## BaCuZn2 (R-3m), (11-20) slab, film 4.3 angstroms in thickness
HSE results
electronic DOS in a window of about ±0.2 eV centered on the Fermi energy: 0.613 states/eV per atom